Simulation summary

WN₂ (tungsten dinitride) (Fd-3m), +1.2% biaxial strain in the (001) plane by PBEsol -> calculated Eg^dir 0.638 eV
Be₄Cd₃S₆Se (R3m) by optPBE-vdW -> calculated Eg^dir 1.745 eV